When CSi (Iba2) is calculated with PET-OMat-S (machine-learned potential), the mixing energy relative to Si and C in the Ia-3 structure is -13.33 meV atom⁻¹.